DFT results

SrIrIn₂Ga₂ [Pmma], neutral iridium self-interstitial (Irᵢ), 24-site supercell by SOGGA -> density of states N(E) averaged over approximately E_F ± 0.4 eV 0.222 states/eV per atom
layered perovskite Sr₂RuO₄ [I4/mmm], scandium substitutional on strontium (Sc(Sr)), 1 in every 10 substituted by GGA-PBEsol -> density of states N(E) averaged over approximately E_F ± 0.4 eV 0.485 states/eV per atom
Mn₅FeC₂ [Pmn2₁] by MVS -> density of states N(E) averaged over approximately E_F ± 0.4 eV 1.140 states/eV per atom
NbMoN₂ [P-31m] by HSE -> density of states N(E) averaged over approximately E_F ± 0.4 eV 0.359 states/eV per atom
NiAs-type AlAs, zirconium substitutional on aluminum (Zr(Al)), 1 in every 18 substituted by GGA-PBEsol (remark: doubtful) -> density of states N(E) averaged over approximately E_F ± 0.4 eV 0.195 states/eV per atom
ordered Ta₀.₅Nb₀.₅Mo [P4/mmm] by r2SCAN+SOC -> density of states N(E) averaged over approximately E_F ± 0.4 eV 0.670 states/eV per atom
Zr₄NiSi₄ [C2/m], neutral silicon vacancy defect (Vac(Si)) (9-fold site), 27-site supercell by HISS (remark: doubtful: the average over energy may be far from the value at the Fermi level itself, and can even change the other way) -> density of states N(E) averaged over approximately E_F ± 0.4 eV 0.417 states/eV per atom
Zr₃S₂Te₄ [P3m1], bismuth substitutional on zirconium (Bi(Zr)) (site 2 of 3), 1 in every 12 substituted by r2SCAN+D3(BJ) -> density of states N(E) averaged over approximately E_F ± 0.4 eV 0.187 states/eV per atom
Mo₃Ru [Pm-3n] by r²SCAN -> density of states N(E) averaged over approximately E_F ± 0.4 eV 1.038 states/eV per atom
ordered Sr₀.₇₅Ca₀.₂₅Ag [P4/mmm], neutral strontium vacancy defect (Vac(Sr)) (site 2 of 3), 32-site supercell by r²SCAN -> density of states N(E) averaged over approximately E_F ± 0.4 eV 0.640 states/eV per atom
CsCl-type ZnZr by GGA-PBEsol -> density of states N(E) averaged over approximately E_F ± 0.4 eV 0.502 states/eV per atom
VSe [P6₃/mmc] by r2SCAN-L (remark: not the ground state) -> density of states N(E) averaged over approximately E_F ± 0.4 eV 0.348 states/eV per atom, spin polarisation in the vicinity of the Fermi level 35.48 %, max. atomic spin moment m_s 2.588 Bohr magnetons
Mg₅PdZn₂ [Fmmm] by DFT-LDA -> density of states N(E) averaged over approximately E_F ± 0.4 eV 0.303 states/eV per atom
Ba₄Sr₅Ir [I4/mmm], neutral iridium self-interstitial (Irᵢ), 30-site supercell by r2SCAN+SOC -> density of states N(E) averaged over approximately E_F ± 0.4 eV 1.025 states/eV per atom
Y₈CN₃ [R-3m], neutral yttrium self-interstitial (Yᵢ), 48-site supercell by optB88-vdW -> density of states N(E) averaged over approximately E_F ± 0.4 eV 0.731 states/eV per atom
HfPd5Cu2 [C2/m], neutral Pd-on-Cu antisite, 32-atom cell by HISS -> density of states N(E) averaged over approximately E_F ± 0.4 eV 0.126 states/eV per atom